Simulation summary

At the r2SCAN on HSE06 geometries level, the Be-B pair (Be_B–B_N) in h-BN [P63/mmc] (at the measured lattice, charge 0, spin 1/2, about Cs symmetry, nucleus: B with 2 N at 1.41 to 1.47 Å and 1 B at 1.59 Å, 1.59 Å from the atom with the most spin, mean of 2 alike) (remark: in a test radical the isotropic part was over 25% off the all-electron value) shows an isotropic component of the boron-11 hyperfine interaction of -23.9 MHz and a b(¹¹B) (A∥ = a + 2b) of 3.33 MHz.